{"formula": "Y2TaNbN4O2", "sg": "#6", "xc": "HLE16", "CBM effective mass [mₑ]": 4.81}
{"formula": "Zn2GaAl3O8", "sg": "Cm", "xc": "DFT (PBEsol)", "atomic volume [Å3/atom]": 10.0}
{"formula": "LaCuO3", "sg": "R-3c", "case": "-1% uniaxial strain along [0001]", "xc": "DFT (r2SCAN)", "reflectance (589 nm) [%]": 42.94, "index of refraction at 589 nm": 1.243, "k at 589 nm": 1.919, "index of refraction at 193 nm": 2.025, "k at 193 nm": 1.043}
{"formula": "Ga3B5N7P", "sg": "#156", "xc": "SG4", "atomic volume [Å3/atom]": 8.5}
{"formula": "La2YMn4Sn4", "sg": "#71", "xc": "DFT (PBEsol)", "remark": "not the ground state", "net magnetic moment μ [Bohr magnetons per atom]": 1.26}
{"formula": "PbCdSnS3", "sg": "#44", "xc": "hybrid DFT (HSE06)", "calculated band gap [eV]": 0.74}
{"formula": "HfSnPt2S8", "sg": "#12", "xc": "DFT (PBEsol)", "calculated band gap [eV]": 0.53}
{"formula": "YNiAu4", "sg": "#216", "xc": "rSCAN", "DOS within ~0.2 eV of EF [states/eV per atom]": 0.653}
{"formula": "Cu2ZnCl4", "sg": "I-42m", "xc": "DFT (PBEsol)", "CBM effective mass [mₑ]": 0.32}
{"formula": "Pd12In3Sn", "sg": "#123", "xc": "r2SCAN+rVV10", "formation enthalpy [eV atom⁻¹]": -0.50}
{"formula": "CaAuAs", "sg": "#187", "xc": "DFT (LDA)", "atomic volume [Å3/atom]": 21.5}
{"formula": "Rh6Al5Ga3", "sg": "Pm", "xc": "HSE03", "DOS within ~0.4 eV of EF [states/eV per atom]": 0.374}